{"formula": "Zn located at the Σ5 (001) twist grain boundary of fcc Cu", "case": "areal solute density 1/0.64 nm⁻²", "xc": "PBEsol", "remark": "the same calculation in r2SCAN missed its lab check", "lowest segregation energy, referenced to a substitutional site in bulk Cu (negative values favour segregation) [eV]": -0.13}